Simulation summary

interstitial O at the metastable form of the coincidence interface of NiAl(110) with N-terminated wurtzite AlN(000-1), one solute atom per 0.93 nm², matched at 8:11 surface cells, rotated by 12.4°, AlN strained by 3.7% and -2.7% / DFT (PBEsol) (remark: not checked against measurements; an idealized interface, with no sites tried inside the AlN; the clean interface may be only metastable; it's nearly two separate defects in one place) / segregation energy at the most stable site, relative to an interstitial site in bulk NiAl (negative = favourable) -2.69 eV